DFT results

Ag2CdSnSe2S2 in Fmm2 by r²SCAN+rVV10 => rms displacement along one axis at 298 K (Ag) 0.233 Å, rms displacement along one axis at 298 K (Cd) 0.162 Å, rms displacement along one axis at 298 K (Sn) 0.121 Å, rms displacement along one axis at 298 K (Se) 0.164 Å, rms displacement along one axis at 298 K (S) 0.149 Å
trigonal CaMnRuO₆ in P312, no. 149 by r²SCAN+U => rms displacement along one axis at 298 K (Ca) 0.091 Å, rms displacement along one axis at 298 K (Mn) 0.078 Å, rms displacement along one axis at 298 K (Ru) 0.074 Å, rms displacement along one axis at 298 K (O) 0.090 Å
tetragonal AgMgPO₄ in I-4, no. 82 by r²SCAN => rms displacement along one axis at 298 K (Ag) 0.133 Å, rms displacement along one axis at 298 K (Mg) 0.098 Å, rms displacement along one axis at 298 K (P) 0.090 Å, rms displacement along one axis at 298 K (O) 0.119 Å
triclinic AgNi₂TeO₆ in P1, no. 1 by r²SCAN+U => rms displacement along one axis at 298 K (Ag) 0.076 Å, rms displacement along one axis at 298 K (Ni) 0.073 Å, rms displacement along one axis at 298 K (Te) 0.058 Å, rms displacement along one axis at 298 K (O) 0.080 Å
Cu2CdSiSe3S in Cm by r²SCAN => rms displacement along one axis at 298 K (Cu) 0.134 Å, rms displacement along one axis at 298 K (Cd) 0.128 Å, rms displacement along one axis at 298 K (Si) 0.089 Å, rms displacement along one axis at 298 K (Se) 0.100 Å, rms displacement along one axis at 298 K (S) 0.100 Å
orthorhombic Ca₂ScAlS₅ in Cmc2₁, no. 36 by r²SCAN => rms displacement along one axis at 298 K (Ca) 0.115 Å, rms displacement along one axis at 298 K (Sc) 0.089 Å, rms displacement along one axis at 298 K (Al) 0.091 Å, rms displacement along one axis at 298 K (S) 0.094 Å
RbWO(P2O7) in P21/c by r²SCAN+U => rms displacement along one axis at 298 K (Rb) 0.142 Å, rms displacement along one axis at 298 K (W) 0.080 Å, rms displacement along one axis at 298 K (P) 0.082 Å, rms displacement along one axis at 298 K (O) 0.117 Å
Sr5As2OSe in Cmc21 by r²SCAN+rVV10 => rms displacement along one axis at 298 K (Sr) 0.110 Å, rms displacement along one axis at 298 K (As) 0.105 Å, rms displacement along one axis at 298 K (O) 0.117 Å, rms displacement along one axis at 298 K (Se) 0.109 Å
AgGaTeSe in I212121 by r²SCAN+rVV10 => rms displacement along one axis at 298 K (Ag) 0.188 Å, rms displacement along one axis at 298 K (Ga) 0.121 Å, rms displacement along one axis at 298 K (Te) 0.128 Å, rms displacement along one axis at 298 K (Se) 0.131 Å
rhombohedral CdS in R3m, no. 160 by r²SCAN+rVV10 => rms displacement along one axis at 298 K (Cd) 0.140 Å, rms displacement along one axis at 298 K (S) 0.126 Å
triclinic InSnVF₆ in P1, no. 1 by r²SCAN+U+rVV10 => rms displacement along one axis at 298 K (In) 0.154 Å, rms displacement along one axis at 298 K (Sn) 0.137 Å, rms displacement along one axis at 298 K (V) 0.123 Å, rms displacement along one axis at 298 K (F) 0.160 Å
orthorhombic Ba₂YGaTe₅ in Cmc2₁, no. 36 by r²SCAN+rVV10 => rms displacement along one axis at 298 K (Ba) 0.120 Å, rms displacement along one axis at 298 K (Y) 0.110 Å, rms displacement along one axis at 298 K (Ga) 0.122 Å, rms displacement along one axis at 298 K (Te) 0.115 Å